{"compound": "Pd5ScAs", "space_group": "P4/mmm", "method": "r²SCAN", "bulk modulus [GPa]": 160}
{"compound": "Al2HgSiAs4", "space_group": "P-42m", "method": "HSE", "calculated min. direct gap [eV]": 0.96, "calculated band gap with SOC [eV]": 0.68}
{"compound": "InAu2TlTe4", "space_group": "I222", "system": "temperature: 600, bands: hse06, carriers: holes, doping: 19", "method": "AMSET without the carriers' screening of phonons (r2SCAN's bands fitted to HSE06's, with spin-orbit coupling)", "thermoelectric power from AMSET for 10¹⁹ holes/cm³ at 600 K [μV/K]": 475, "AMSET power factor S²σ at optimal hole doping at 600 K [μW/(cm K²)]": 18.7, "p-type PF_max (AMSET, best axis, 600 K) [μW/(cm K²)]": 32.1, "AMSET p-type PF_best/PF_worst at 600 K and the optimal doping for the best axis": 4.4, "ZT_max (p-type, T = 600 K, κph assumed)": 0.75}
{"compound": "MoTeSe", "space_group": "P-3m1", "method": "r2SCAN+rVV10", "shear modulus of elasticity [GPa]": 32, "Young's modulus [GPa]": 77}